First-principles data

h-BN (space group P63/mmc), C on B's site next to N on B's site, at the measured lattice, charge 0, C1 symmetry, atom: the defect's N, with 2 N as neighbours by r2SCAN meta-GGA => interbond angle N–N–N 114 deg